DFT results

At the r2SCAN+rVV10+SOC level, rhombohedral ordered ZrW0.5Mo1.5 [#166] shows a near-Fermi-level density of states (DOS, window half-width ≈ 0.2 eV) of 0.498 states/eV per atom. According to MS-PBEl, VNbC2 [Pmm2] has a near-Fermi-level density of states (DOS, window half-width ≈ 0.2 eV) of 0.959 states/eV per atom and an average vF of 2.597 10⁵ m/s. According to HSE06, YRhAuIn [Pmmm] has a near-Fermi-level density of states (DOS, window half-width ≈ 0.2 eV) of 0.368 states/eV per atom and an average vF of 7.368 10⁵ m/s. According to r2SCAN+SOC, orthorhombic Ru7 Ti1 [#35] has a near-Fermi-level density of states (DOS, window half-width ≈ 0.2 eV) of 0.857 states/eV per atom. According to HSE06, tetragonal Hf5 Ni1 [#123] (lattice parameters set to Hf5Pd values) has a near-Fermi-level density of states (DOS, window half-width ≈ 0.2 eV) of 0.791 states/eV per atom. At the HSE06 level, cubic Po1 Sn1 [#216] shows a near-Fermi-level density of states (DOS, window half-width ≈ 0.2 eV) of 0.171 states/eV per atom and an average vF of 3.698 10⁵ m/s. At the HSE06 level, NiCu2 [I4/mmm] (-2.4% uniaxial strain along [110]) shows a near-Fermi-level density of states (DOS, window half-width ≈ 0.2 eV) of 0.359 states/eV per atom, an average vF of 8.374 10⁵ m/s, an E_strained − E_unstrained of 1.590 meV per atom and a uniaxial stress (tension positive) of -1.797 GPa. At the LAK level, monoclinic Al1 Ge1 Si2 [#8] shows a near-Fermi-level density of states (DOS, window half-width ≈ 0.2 eV) of 0.257 states/eV per atom and an average vF of 9.668 10⁵ m/s.